## FePt9In2 (P4/mmm)
r2SCAN+SOC results
MAE/V: -1.59 MJ/m³
MAE: -1.9 meV per magnetic atom

## MoAl5 (P6322)
HSE06+SOC results
Sa (undoped, 300 K): 5 μV/K
intrinsic Seebeck coefficient along the c axis at 900 K: -5 μV/K

## BaAuZn (C2/m), 197Au Mössbauer spectrum
r²SCAN results
QS(Au): 2.01 mm/s
principal EFG component Vzz at the Au site: 18.7 ×10²¹ V/m²
electric field gradient asymmetry η at the gold nucleus: 0.30

## Bi4Te3Se3 (R3m), CB electrons
r2SCAN+SOC results
remark: The undoped crystal's own electrons and holes change the coefficient by 10 μV/K or more up to 10¹⁹ per cm³ at 300 K, up to 10¹⁹ at 600 K and up to 10²⁰ at 900 K, and the second set's often at heavier doping and lower temperature too. Those values, of which some even have their sign reversed, hang on the gap, and on giving electrons and holes the same relaxation time. r2SCAN usually makes a gap too narrow. HSE06 gives these bands a gap of 0.17 eV
max. power factor/τ (T = 300 K): 2.2 ×10¹⁰ W/(m K² s)
max. power factor/τ (T = 600 K): 8.0 ×10¹⁰ W/(m K² s)
max. power factor/τ (T = 900 K): 17 ×10¹⁰ W/(m K² s)

## SbAsTeSe2 (R3m), CB electrons
HSE06+SOC results
max. power factor/τ (T = 300 K): 6.0 ×10¹⁰ W/(m K² s)
max. power factor/τ (T = 600 K): 34 ×10¹⁰ W/(m K² s)
max. power factor/τ (T = 900 K): 77 ×10¹⁰ W/(m K² s)

## Mn2Se3S (Pm)
r2SCAN+SOC results
mL(S) with the spin axis along [0.06 0 1]: 0.002 μ_B

## SrNi6As2 (P4/mmm)
r2SCAN+SOC results
MAE/V: -0.36 MJ/m³
MAE: -0.30 meV per magnetic atom

## MnPdAs (P-62m)
r2SCAN+SOC results
MAE/V: -0.19 MJ/m³
MAE: -0.057 meV per magnetic atom